* ordered Ge0.125Si0.875 (R3m, no. 160): DFT (LDA) CBM effective mass 0.26 m_0
* Ba2NF (P-3m1, no. 164): DFT-PBE CBM effective mass 0.69 m_0
* copper indium tungsten oxide (CuInW2O8) (P2, no. 3): DFT-PBE (remark: doubtful) CBM effective mass 2.03 m_0
* yttrium scandium indium nitride (Y3Sc2InN6) (Cm, no. 8), -2.25% (010) biaxial strain: DFT-PBEsol CBM effective mass 0.34 m_0
* ordered InP0.5As0.5 (Pm, no. 6): RPBE+D3 (remark: doubtful: the gap is so narrow that the bands may be inverted) CBM effective mass 0.02 m_0
* fluorite TiO2: LAK CBM effective mass 0.92 m_0; vs lab value: TiO2 (anatase, I41/amd): electron mass = 1 m_e (single crystal)
* ordered Ge1.5Si1.5N4 (R-3m, no. 166): DFT-r2SCAN CBM effective mass 0.37 m_0
* sodium cobalt tin oxide (Na2CoSnO4) (C2/m, no. 12), -2% (001) biaxial strain: r2SCAN+rVV10 (remark: doubtful) CBM effective mass 0.70 m_0
* hafnium zirconium tin oxide (HfZrSn2O8) (C2/m, no. 12): WC CBM effective mass 0.32 m_0
* B4SbP3 (P-43m, no. 215), under biaxial strain of +3% in the (110) plane, other dimensions fixed: PBE+D3(BJ) CBM effective mass 0.31 m_0
* lead zirconium titanium oxide (Pb2ZrTiO6) (I4/m, no. 87): DFT (LDA) (remark: doubtful) CBM effective mass 0.77 m_0
* hafnium tin sulfide (HfSnS4) (Pc, no. 7): DFT-PBEsol CBM effective mass 0.55 m_0